{"compound": "hydrolysis of the Si–O bond in the SiO2 cluster model Si(OH)3-OSi(OH)3 by H2O in aqueous solution", "system": "1 further explicit water, in pure water, associative path", "method": "ωB97M-V/C-PCM//B3LYP-D4", "remark": "this method missed its lab check", "Gibbs energy change ΔG for forming the prereaction complex from the separated reactants at 25 °C [kJ mol⁻¹]": 3.6, "ΔG‡(TS1) vs. separated reactants (Si–O formation, 25 °C) [kJ mol⁻¹]": 54.5, "Gibbs free energy change for forming the intermediate adduct from the separated reactants at 25 °C [kJ mol⁻¹]": 55.2, "Gibbs free energy of TS2 (Si–O bond cleavage with 2 H transfers) relative to the separated reactants at 25 °C [kJ mol⁻¹]": 110.7, "G_rel of the product complex (25 °C, reference: infinitely separated reactants) [kJ mol⁻¹]": 20.3}
{"compound": "Re single atom on pristine 1H-phase MoTe2 monolayer, free-standing", "system": "at the global energy minimum", "method": "r2SCAN+rVV10", "vertical distance from the sheet midplane [Å]": 0.00, "atoms-in-molecules (AIM) charge on Re [e]": 0.05, "Hirshfeld-partitioned spin magnetization on Re [Bohr magnetons]": 0.32, "total spin magnetic moment [Bohr magnetons]": 1, "closest Re–Mo distance [Å]": 2.59, "closest Re–Te distance [Å]": 2.68}
{"compound": "amorphous SiO2 with 4.1 OH/nm²", "system": "reaction O-[C4H12NSi]* + Ru(EtCp)(dmpd) → O-Ru(EtCp)* + [C4H12NSi]dmpd (Ru(EtCp)(dmpd) = (2,4-dimethylpentadienyl)(ethylcyclopentadienyl)ruthenium) at a full inhibitor layer of bis(dimethylamino)dimethylsilane (bound by SiMe2(NMe2)2 + H* → SiC4H12N* + C2H7N; 2.1 per nm²), less one molecule per cell,, 1.45 nm² supercell", "method": "rev-vdW-DF2//r2SCAN+rVV10", "remark": "not checked against measurements; from a constrained structure, not a true saddle; one patch of a glass that a learned potential made; the reference layer relaxed to a lower form; the slab has a lower form", "ETS − E(separated reactants) [eV]": 2.93, "activation barrier from the adsorbed state [eV]": 3.74}
{"compound": "reaction N2* → 2 N* on Si-terminated C49-TiSi2(021) (axes a < c < b)", "method": "harmonic transition-state theory on r2SCAN+rVV10//rev-vdW-DF2", "remark": "the same calculation in rev-vdW-DF2 missed its lab check on barriers", "log₁₀ of the forward rate constant kf (s⁻¹) at 200 °C": 12.1, "log₁₀ of the forward rate constant kf (s⁻¹) at 300 °C": 12.3, "log₁₀ of the forward rate constant kf (s⁻¹) at 400 °C": 12.4, "base-10 logarithm of the per-site reverse rate constant in s⁻¹ at 300 °C and unit coverages": -10.4, "log₁₀ of the surface reaction probability per collision from the gas phase at 300 °C": -1.8}
{"compound": "InGaZnO4 (space group R3m) doped with 3.1×10²¹ cm⁻³ Zr on 25% of the Ga sites", "system": "crystal with separate Ga and Zn layers, neutral dopants in a periodic supercell, undoped r2SCAN lattice parameters, without SOC", "method": "TASK on r2SCAN geometries", "remark": "not checked against measurements", "rigid-band EF − E_CBM of the pure host at equal electron concentration [eV]": 1.899, "Fermi-level density of states N(EF) for the same number of electrons in rigid host bands [per eV per cm³]": 3.3e+21}
{"compound": "gaseous ZrCp(NH2)2", "system": "name: diamido(cyclopentadienyl)zirconium", "method": "PBE0-D3(BJ)//ωB97X-D3(BJ)", "remark": "not checked against measurements", "vertical ionization potential [eV]": 5.65, "adiabatic ionisation potential (AIP) [eV]": 5.57}
{"compound": "melt-quenched amorphous InGaZnO4 (quench rate 270 K/ps)", "system": "O atom (bonded to 1 In and 2 Ga; 3.87 Å from the defect) at an O vacancy holding one H (charge +1; as H on metal; the missing O was bonded to 1 In and 2 Ga; nearest metals Ga at 1.8 Å, Ga at 2.0 Å, In at 2.5 Å, In at 3.2 Å and Zn at 3.2 Å)", "method": "HSE06 on r2SCAN geometries", "remark": "such values missed their lab check; a learned potential made the glass; includes a lasting rearrangement of the glass", "C_Q(¹⁷O) [MHz]": 6.63}
{"compound": "Pca21-phase Hf0.5Zr0.5O2 doped with 12.5% Gd and 6.25% Ti (cation-site basis) and containing 3.12% compensating O vacancies (O-site basis)", "system": "stress-free, one Hf13Zr13Gd4Ti2O62 SQS, homogeneous ferroelectric reversal along the tetragonal-mediated path", "method": "HSE06 on r2SCAN+rVV10 geometries", "remark": "not checked against measurements; the polar phase is strongly distorted; the tetragonal structure is distorted; the reversed state isn't stable", "kinetic barrier to reach the tetragonal polymorph [meV per formula unit]": 32.7}
{"compound": "vitreous CaMgSi2O6", "system": "reaction Ca-O + H2O → Ca-OH + H-O of one molecule with one Ca-O bond, averaged over 2 representative bonds", "method": "r2SCAN+rVV10", "remark": "barely checked against measurements; a learned potential made the glass; probably about 0.2 eV too low, to judge by coupled cluster on molecules; the search is unsure in glasses with a metal; many such bonds gave no path; the molecule may have easier ways to react; at some sites the attacked bond doesn't fully break", "ΔE‡ (relative to the separated gas molecule and glass) [eV]": 1.06}
{"compound": "single Co atom adsorbed on the pristine β-Mo2N(001) surface", "system": "without surface reaction", "method": "PBEsol", "remark": "the same calculation in r2SCAN+rVV10 missed its lab check", "energy required to remove the adatom from the surface to vacuum as a free atom [eV]": 4.71}
{"compound": "Σ3 (110)/(114)[1-10] asymmetric tilt grain boundary in fcc Au", "method": "RPBE", "remark": "the same calculation in r2SCAN missed its lab check; sensitive to the k-points", "σGB (grain boundary energy) [J/m^2]": 0.158}
{"compound": "HCOOH(ad) on a Ru(0001) slab preloaded with 1.9 C5H4Et groups per nm²", "system": "surface cell area 1.59 nm²", "method": "r2SCAN+rVV10//rev-vdW-DF2", "remark": "the same calculation in rev-vdW-DF2 missed its lab check on clean surfaces", "surface binding energy of the adsorbate, Eb (negative if bound) [eV]": -0.92}
{"compound": "reaction Pt(CH3)3(Cp)* → Pt(CH2)(CH3)2(Cp)* + H* on Si-terminated PtSi(011) (axes b < a < c)", "method": "RPBE//rev-vdW-DF2", "transition-state energy referenced to the vapor-phase reactant [eV]": 1.46}
{"compound": "surface step H2O* + F* ⟶ HF* + OH* on θ-CuAl2(001) terminated by Al", "method": "harmonic transition-state theory on rev-vdW-DF2", "remark": "this method missed its lab check on barriers; a lower minimum than the products' lies just after the saddle", "base-10 logarithm of the per-site reverse rate constant in s⁻¹ at 300 °C and unit coverages": 13.0}
{"compound": "Ta single atom + V_S(top) in free-standing 1H-MoS2 monolayer", "system": "activated state for permeation through the membrane", "method": "r2SCAN+rVV10", "E_def(sheet) [eV]": 7.64}
{"compound": "gas-phase dissociative electron attachment e⁻ + YMe3 → YMe2⁻ + CH3", "method": "r2SCAN-D4//ωB97X-D3(BJ)", "remark": "not checked against measurements", "thermochemical threshold Eth(0 K) [eV]": 1.85}